Calculated properties

lanthanum chromate(V) (#88) (spins ferromagnetic) was studied in DFT-PBEsol, where its net moment equals 0.2 μB per atom. MnFe3Se4 (#111) was studied in hybrid DFT (HSE06), where its net moment equals 0.1 μB per atom.